When TaV2MoO6 (R3) is calculated with HSE06 hybrid DFT (remark: doubtful), the max. atomic spin moment m$_{s}$ is 2.108 μ_B.

We ran rVV10 on Al3GaS4F4 (P3m1) and found that its hole eff. mass (directional harmonic avg.) is 1.883 mₑ, its isotropic shear modulus μ (Hill approximation) is 19.15 GPa, its Young's modulus (Voigt–Reuss–Hill average) is 48.82 GPa, its elastic stiffness constant C$_{11}$ is 96.48 GPa and its elastic stiffness constant C$_{12}$ is 32.74 GPa.

We ran PBEsol+DMFT on FeCuGa$_{2}$ intermetallic (P4/mmm) (uniaxial strain ε = -1.2% along [001]) and found that its largest local d moment surviving at long times in the paramagnet is 1.054 μ_B, its maximum short-time (τ = 0) d-shell moment is 1.917 μ_B and its quasiparticle mass renormalisation is 2.679.

When Ti4GeC2P (P-6m2) (+1% uniaxial strain along [11-20]) is calculated with PET-MAD-S 1.6 (machine-learned potential), the cell volume per atom is 13 Å3/atom.